First-principles data

crystal & symmetry & case & experiment & functional & remark & result \\
\hline
WC-type NbN & P-6m2 & - & - & PBE & - & ρλ along the c-axis 80.87 10⁻¹⁶ Ω m² \\
InGa3Te2Se2 & P3m1, #156 & +1% uniaxial strain along [0001] & - & PBE+D3 & doubtful: the gap is so narrow that the bands may be crossed or inverted & calculated band gap 0.13 eV \\
W & Fm-3m & - & W (bcc, Im-3m): density = 19.3 g/cm³ (wire); W (γ (fcc, A1), Fm-3m): a = 4.13 Å (film, 298 K) & PBE & - & calculated density 18.58 g/cm^3; average distance from each atom to its closest neighbor 2.853 Å; a 4.035 Å; mean distance between the tungsten site and the 12 closest atoms 2.853 Å \\
Mn & Fm-3m & at 6 GPa & - & WC & - & density of states N(E) averaged over approximately E_F ± 0.2 eV 1.392 states/eV per atom; average electron speed at the Fermi level 4.255 10⁵ m/s \\
Zr2HfCN2 & I4/mmm, #139 & on the lattice of Ti2HfCN2 & - & PBEsol & - & density of states N(E) averaged over approximately E_F ± 0.2 eV 0.237 states/eV per atom \\
hafnium tantalum selenide (HfTaSe4) & P2/m, #10 & -2.4% biaxial strain in the (100) plane & - & PBE+D3(BJ) & - & a 6.152 Å; cell parameter along the b axis 3.477 Å; c lattice constant 6.046 Å; calculated density 8.670 g/cm^3; average distance from each atom to its closest neighbor 2.600 Å; minimum first-shell coordination distance d_min of Se 2.592 Å \\
rutile titanium dioxide & P42/mnm, #136 & +3% biaxial strain in the (001) plane, other dimensions held & unstrained TiO2 (anatase, I41/amd): electron mass = 1 m_e (approximate) & PBE & doubtful & electron effective mass m* 0.88 mₑ \\
tungsten titanium silicide (WTi3Si4) & Pmm2, #25 & +1% biaxial strain in the (001) plane, other dimensions held & - & PBE & - & average distance from each atom to its closest neighbor 2.645 Å; minimum first-shell coordination distance d_min of Ti 2.636 Å; largest Ti–ligand distance in the first coordination shell 3.041 Å \\
rutile-type beryllium fluoride & - & - & - & PBEsol & doubtful: it includes the strain energy of another functional's geometry & energy relative to the P3121 phase 247.4 meV/atom \\
chromium hafnium titanium nitride (Cr2HfTiN4) & P2/m, #10 & +1.2% shear strain between [100] and [010] & - & PBEsol & doubtful & magnetic moment 0.52 μ_B/atom \\
strontium hafnium tin oxide (Sr2HfSnO6) & P4/m, #83 & +1% biaxial strain in the (001) plane & - & PBEsol & - & V/N 13.6 A^3/atom \\
indium aluminum oxide (InAlO3) & R3c, #161 & - & - & PBEsol & - & static dielectric constant κ 13.4 \\
titanium niobium nitride (TiNbN2) & R-3m, #166 & - & - & PBE & - & softest optical mode frequency at q = 0 (negative if unstable) 126.9 cm-1 \\
Hf3Zr3N4O6 & Cm, #8 & +2.25% shear strain between [001] and [100] & - & AM05 & - & calculated band gap 2.66 eV \\
InAl2GaP3Sb & P1 & on the lattice of InAl2GaAs3Sb & - & HSE06 & - & calculated E_g (direct) 1.134 eV \\
scandium indium nitride (ScIn3N4) & Pm, #6 & - & - & LDA & doubtful: it includes the strain energy of another functional's geometry & enthalpy of formation -0.60 eV per atom \\
MoRu intermetallic & P4/mmm, #123 & - & - & PBEsol & doubtful & calculated density 11.40 g/cm^3 \\
Cu3Pt & Imm2 & - & - & PBE & - & density of states N(E) averaged over approximately E_F ± 0.2 eV 0.388 states/eV per atom; average electron speed at the Fermi level 6.501 10⁵ m/s \\
ScAlO3 & R32 & - & - & HSE06 & - & calculated E_g (direct) 6.301 eV \\
Co2WMoO8 & P2 & -3.6% uniaxial strain along [100] & - & PBE & - & a 4.481 Å; cell parameter along the b axis 5.800 Å; c lattice constant 4.994 Å; calculated density 6.725 g/cm^3; average distance from each atom to its closest neighbor 1.889 Å; minimum first-shell coordination distance d_min of Mo 1.801 Å \\
tungsten chromium boride (WCr2B3) & Amm2, #38 & - & - & PBEsol & - & enthalpy of formation -0.50 eV per atom \\
NbSiC2 & P63mc, #186 & - & - & PBE & - & enthalpy of formation 0.10 eV per atom \\
FeCu3 intermetallic & P4/mmm, #123 & -1.2% biaxial strain in the (001) plane & - & PBEsol & - & magnetic moment 0.00 μ_B/atom \\
YScAuGa intermetallic & P-43m, #215 & at 6 GPa & - & r²SCAN & - & calculated band gap 0.00 eV \\